First-principles data

| Formula | Space group | Case | Functional | Remark | Result |
|---|---|---|---|---|---|
| am-In2O3 | - | O atom (bonded to 4 In; 3.07 Å from the defect) at interstitial H (charge -1; as a hydroxyl; nearest metals In at 2.5 Å, In at 2.7 Å, In at 2.8 Å, In at 2.9 Å and In at 2.9 Å) | LAK on r2SCAN geometries | such values missed their lab check; a learned potential made the glass; it may ionize in a larger cell; metals trap two of the electrons, and in HSE06 such forms are almost never as stable as charge +1; includes a lasting rearrangement of the glass | C_Q(¹⁷O) 4.35 MHz |
| ScI3* → ScI2* + I* on Al-precovered Al/Sc-terminated Al3Sc(111) (16.4 Al/nm²) | - | 1.16 nm² of surface per periodic cell | harmonic transition-state theory on RPBE//rev-vdW-DF2 | the surface itself rearranges; the barrier may be too high, as the path starts above the reactants' lowest state; the saddle has no imaginary mode on a rigid slab; the saddle is mainly another motion than the bond's breaking; may be too fast, as any rise to the separated fragments isn't counted | log10 k_fwd (s⁻¹) at 200 °C 4.6; log10 k_fwd (s⁻¹) at 300 °C 6.0; log10 k_fwd (s⁻¹) at 400 °C 6.9 |
| shorted capacitor of tetragonal (P4mm) PbZr0.5Ti0.5O3 (001) between Ru(0001) electrodes | - | 11 cation planes thick, ending in (Zr,Ti)O2, ordered alloy, hcp Ru strained to fit the film, abrupt single-domain model, planes counted from the interface that the polarization points away from | r2SCAN+rVV10 | not checked against measurements | polar cation–anion offset (out of plane, cation plane no. 7) 0.35 Å; polar cation–anion offset (out of plane, cation plane no. 8) 0.46 Å; polar cation–anion offset (out of plane, cation plane no. 9) 0.35 Å; polar cation–anion offset (out of plane, cation plane no. 10) 0.44 Å; polar cation–anion offset (out of plane, cation plane no. 11) 0.33 Å |
| O vacancy with added NH near the interface of Al2O3 on GaN(0001) | - | 0.8 Å deep in a-Al2O3 on Ga-face GaN (0001), interface 1 | HSE06 hybrid DFT | one site in one model; a lower structure may be missing; not checked against measurements | passivation reaction energy (negative = exothermic) with N2 and H2 molecules as reservoirs, EF at mid-gap of GaN -1.75 eV; passivation reaction energy (negative if exothermic) from NH3, releasing H2 (Fermi level at mid-gap of GaN) -0.64 eV |
| parallel bilayer of CdI2-type PbCl2 in AbC AbC stacking | - | stacking listed bottom to top, anions in uppercase | optB86b-vdW | not checked against measurements | energy of the valence band top measured from the vacuum level above -7.383 eV; vacuum-aligned CBM (top-side vacuum reference) -4.464 eV |
| cubic GaP | - | Ga-on-P antisite defect, charge 0, spin 1, about C3v symmetry, nucleus: Ga with 4 P at 2.35 to 2.36 Å, 6.05 Å from the atom with the most spin, mean of 3 alike | PBEsol on HSE06 geometries | the ground state is unsure | local spin population from Voronoi analysis 0.011 electrons |
| unsupported 6-cation-layer Hf0.5Zr0.5O2 (101) slab cleaved from the tetragonal P42/nmc phase | - | indexed on a 3.6 × 3.6 × 5.2 Å cell, Hf and Zr in alternate planes, bare, 2 Sc for Hf and 1 O vacancy per 45 Å² cell, dopants in the second cation layer | one-shot HSE06 on r2SCAN+rVV10 orbitals and geometries | not checked against measurements; the doped film is only metastable | solution energy of scandium for host + bixbyite Sc2O3 → Sc-doped host + monoclinic HfO2 -0.193 eV per Sc |
| 4H-SiC | No. 186 | vacancy–Al defect pair (V_C–Al_Si), lowest-energy structure taken separately for each charge | r2SCAN meta-GGA | not checked against measurements | relaxation volume of the defect with charge 0 1.6 Å^3; rate of change of formation energy with (001) in-plane biaxial tensile strain at charge 0 53 meV/%; strain derivative of the defect formation energy for uniaxial stress along [100] (tensile strain positive), charge state 0, minimum over defect orientations 14 meV/%; rate of change of the formation energy with uniaxial-stress tensile strain along [100], q = 0, highest value over orientations 36 meV/% |
| rock salt-type Al0.67Sc0.33N:Zn,Hf (8.33% Zn, 8.33% Hf, relative to all cations) | - | no applied stress, one SQS realization with cell contents Al24Sc16Hf4Zn4N48 | r2SCAN+rVV10 | - | effective coordination number (ECN) of Hf 5.9; d_mean(Hf), bond length 2.161 Å; effective coordination number (ECN) of N 5.7; d_mean(N), bond length 2.125 Å |
| H2(ads) on bare β-phase Si3N4(0001) | - | coverage 0.67 per nm², reacted: split into H (on N) and H (on Si), 1 H-H bond opened | ωB97M-V//r2SCAN+rVV10 | not checked against measurements; the surface is metastable, as it has a lower form | reaction energy for chemisorption from the gas, with reaction at the surface (negative = exothermic) -2.27 eV |
| Zn-for-Al substitution at the (10-10) 180° domain wall of wurtzite-structure AlN | - | IDB*-type inversion domain wall (zigzag), defect in the -1 charge state, areal defect density 1/185 Å⁻² | r2SCAN on r2SCAN+rVV10 geometries | not checked against measurements; uncorrected for its images' field, which can attract the wall | domain-wall binding energy of the defect (positive = bound) 0.047 eV; magnitude of the defect energy difference between the two domains 0.000 eV |
| bare Ir(111) | - | band of the antisymmetric N-C stretch of CH3 bonded to N (mixed with the rock of CH3 bonded to N; the lower in wavenumber of 2 such; one mode per cell) at the reacting site after the step SiMe3* → SiMe2* + Me* (earlier: SiMe3(NMe2) dissociates at its bond to NMe2), 1.0 nm² cell | DFT (PBEsol) | not checked against measurements; the product may have lower forms | integrated IR absorption intensity per cell, polarised along the surface normal 0.0 km/mol |
| wurtzite AlN | P63mc | C on N's site next to Li on Al's site, charge -2, spin 1/2, about C3v symmetry, nucleus: Li with 3 N at 1.99 to 2.00 Å and 1 C at 2.21 Å, part of the defect, 2.21 Å from the atom with the most spin | HSE06 hybrid DFT | - | ⁷Li isotropic hyperfine coupling constant 13.9 MHz; anisotropic ⁷Li hyperfine constant b (A∥ = a + 2b) 4.28 MHz; quadrupole coupling constant χ(⁷Li) -0.26 MHz; η 0.00; local spin population from Voronoi analysis 0.078 electrons; site-projected net spin of s character (PAW sphere) 0.002 electrons |
| β-Ga2O3(-201) capped with amorphous Al2O3 | - | O atom (bonded to 3 Al at 1.78 to 1.93 Å; 2.3 Å from the defect's centre; 4.3 Å into the amorphous Al2O3 from the interface) at an O vacancy (charge 0; 2.6 Å into the amorphous Al2O3 from the interface) in a stack | PBEsol ΔSCF on HSE06 geometries | atoms' shifts narrowly missed their lab check; one small model of the interface; the glass has partly ordered; includes this model's interface dipole | shift in O 1s binding energy relative to the average O 1s line in pristine β-Ga2O3 -0.49 eV; initial-state part of the O 1s shift (relative to the mean line inside the β-Ga2O3 without the defect) -1.08 eV; final-state (screening) part of the O 1s shift (relative to the mean line inside the β-Ga2O3 without the defect) 0.59 eV |
| oxygen vacancy in amorphous In–Zn–O (In:Zn = 1:1) | - | model 3 (162 atoms/cell) | HSE06 (relaxed in HSE06) + transition-state theory with r2SCAN prefactors | a learned potential made the glass; not checked against measurements; corrected for the glass's own relaxation | activation energy of the defect diffusion coefficient, charge +2, 100–400 °C 1.03 eV; log10 of the diffusion prefactor in cm²/s (charge +2, 100 to 400 °C) -2.7 |
| amorphous In-Zn oxide (In:Zn = 1:2) | - | O atom (neighbours Zn at 1.95 Å (which has 4 O), Zn at 1.98 Å (4 O), In at 2.09 Å (5 O), In at 2.21 Å (5 O)), defect-free, quenched sample 3, 1 eV broadening, energy scale calibrated to ZnO's measured peak | LAK with a full core hole on r2SCAN geometries | not checked against measurements; a learned potential made the glass | peak absorption cross section at the oxygen K edge (1st peak out of 4) 0.73 Mb; X-ray absorption cross-section σ at the 2nd of 4 O K-edge peaks 0.83 Mb; σ_peak (O K-edge XAS, peak 3 of 4) 0.80 Mb; maximum cross-section of the 4th of 4 peaks in the O K-edge absorption spectrum 0.41 Mb |
| the aqueous equilibrium [Ir(H2O)6]³⁺ + C3H3N2⁻ ⇌ [Ir(C3H4N2)(OH)(H2O)4]²⁺ + H2O | - | ligand, in any protonation state: pyrazole | PBE0-D3(BJ)/SMD//B3LYP-D4 with no outer waters | the same calculation in ωB97M-V/SMD missed its lab check; the method's mean absolute error on like measurements is 10.0 log units | log stability constant (log₁₀ K) at 25 °C 36.1 |
| V_As defect in the vicinity of the interface between HfO2 and the In-terminated (001) surface of InAs | - | IF 1, upper cation-terminated (001) InAs face against HfO2, depth 1.9 Å in InAs, NN: 4 In | HSE06 hybrid DFT | one site in one model; this method missed its lab check | isotropic hyperfine coupling constant A_iso of the 115In nucleus with the most spin density, charge state -2 2896.2 MHz |
| a-HfO2 with OH coverage of 6.7 nm⁻² | - | C atom (bonded to 3 H and F) of intact adsorbed CH3F, coverage = 0.84/nm2 | PBEsol ΔSCF on r2SCAN+rVV10 geometries | not checked against measurements; one small patch, and a learned potential made the glass; less sure, as electrons probably drifted into a level that the hole pulls down | ΔBE(C 1s) vs. C bonded to 3 H and F in CH3F(g) -1.31 eV |
| distorted cubic TaN(100) without adsorbates | - | Cl atom (bonded to Ta of the surface) of reacted SiH3Cl (split into SiH2 (on N and Ta), H (on Ta) and Cl (on Ta)), coverage = 0.65/nm2 | r2SCAN ΔSCF on r2SCAN+rVV10 geometries | not checked against measurements; the thin slab distorts; the surface is metastable, as it has a lower form; the slab is probably too thin, so it may be 0.4 eV off; other products may be lower | ΔBE(Cl 2p3/2) vs. Cl bonded to Si in SiH3Cl(g) (adsorbate-free surface work function Φ added) -4.57 eV; Cl 2p3/2 BE shift, initial-state part (adsorbate-free surface WF added, reference: Cl bonded to Si in gas-phase SiH3Cl) -1.72 eV; electronic relaxation part of the work-function-corrected chlorine 2p3/2 XPS shift vs. Cl attached to Si in SiH3Cl vapour (Φ of the adsorbate-free surface added) -2.85 eV |
| SiO2(101)-supported In_3 (α-cristobalite phase, 2.4 –OSiMe3 and 2.4 –OH per nm² of surface) | - | before reaction with the surface | DFT (PBEsol) | the same calculation in r2SCAN+rVV10 missed its lab check; may include a change of the surface itself; an atom lies within the surface; the flat form isn't level | energy of the heaped or upright form relative to the flat-lying form -0.07 eV |
| Pt2Si | I4/mmm | free-standing 0.41 nm thick (112) film, 2 atomic layers | RPBE on rescaled r2SCAN geometries | not checked against measurements | E − E_bulk per atom at 0 K 0.603 eV/atom; surface excess energy based on nominal area at 0 K 1.24 J m⁻² |
| (0001)-oriented wurtzite Al0.67Sc0.33N sandwiched between bottom Pt(111) and top W(110) in short circuit | - | 8 cation planes thick, ordered alloy with zigzag chains of the rarer cation, fcc Pt and bcc W strained to fit the film, abrupt single-domain model, at the top electrode | TASK on r2SCAN+rVV10 geometries | the same calculation in r2SCAN+rVV10 missed its lab check; an electrode reconstructed; includes any change in the interface's bonding | electron barrier change ΔΦn upon polarization switching (away from the electrode minus toward it) -0.47 eV |
| product complex for the gas-phase ligand-exchange reaction MoH(O)2Cl + SiH4 → MoH2(O)2 + SiH3Cl | - | in the singlet electronic state | PW6B95-D3(BJ)//ωB97X-D3(BJ) | not checked against measurements | relative enthalpy at 298 K (vs. separated reactants) 30.8 kJ mol⁻¹ |